Q: What does r2SCAN give for a tetragonal Ag1 Ga1 Te4 Zn2(001) slab in No. 121?
A: The E_surf is 0.37 J m-2.

Q: What does r²SCAN+rVV10 give for a hexagonal As2 Bi1 In2(10-11) slab in No. 187?
A: The E_surf is 0.43 J m-2.